First-principles data

Calculations on the (110) surface of TaWMo2 (space group P4/mmm) (9.0 Å film) with HSE yield a work function Φ of 4.7 eV.
Calculations on the CoCaLiH<sub>6</sub>(110) surface (space group F-43m, no. 216) (4.7 Å film) with HSE yield a calculated E<sub>g</sub>^dir of 4.858 eV.
Calculations on the AgNbHf(100) surface (space group P4/nmm, no. 129) (8.5 Å film) with HSEsol (remark: doubtful: it includes the strain energy of another functional's geometry) yield a surface energy σ of 2.1 J m-2.
With HSE, we obtain for vanadium on the Mo site in MoW<sub>4</sub> (space group I4/m, no. 87) (1 in 5) (remark: doubtful: it includes the strain energy of another functional's geometry) an energy of substitution of -0.6 eV.
With BEEF-vdW, we obtain for VTi<sub>2</sub>C<sub>2</sub> (space group C2/m, no. 12) (remark: doubtful: it includes the strain energy of another functional's geometry) an enthalpy of formation of -0.7 eV/atom.
With r²SCAN, we obtain for a neutral Pt vacancy (13-fold site) in Ba3Pt7B2 (space group C2/m) (36-atom cell) a N(E) within ~0.4 eV of E<sub>F</sub> of 0.287 states/eV per atom.
With evGW0@r2SCAN, we obtain for GaCuMg<sub>2</sub>S<sub>4</sub> (space group I-42m, no. 121) a calculated widest DOS gap near the Fermi level E<sub>F</sub> of 2.863 eV and a calculated energy gap between occupied and unoccupied states of 2.863 eV.
Calculations on a neutral Ga vacancy (V<sub>Ga</sub>) (8-fold site) in Ga<sub>3</sub>AgPt<sub>4</sub>Ca<sub>2</sub> (space group P-4m2, no. 115) (30-atom cell) with r²SCAN yield a N(E) within ~0.4 eV of E<sub>F</sub> of 0.317 states/eV per atom.